Calculations on a neutral Sc vacancy (site 3 of 3) in GaSc5N6 in P-6m2 (36-atom cell) with optB88-vdW (remark: doubtful: the moment doesn't fit the electron count, so bands are partly filled on this k-mesh) yield a calculated maximum bandgap in the neighbourhood of the Fermi energy of 1.357 eV and a calculated E_gap (HOMO-LUMO) of 0.000 eV.